DFT results

compound; space group; case; functional; result
Cs2TlBiBr6; Fm-3m; -1.5% biaxial strain in the (001) plane; DFT-PBE; "total energy per atom referenced to zero strain 2.460 meV atom⁻¹; mean biaxial stress (tension positive) -0.590 GPa"
TiSiO4; F-43m; +1.2% shear strain between [110] and [001]; rigid-ion Morse (force field); "total energy per atom referenced to zero strain 0.475 meV atom⁻¹; shear component of the stress tensor 0.630 GPa"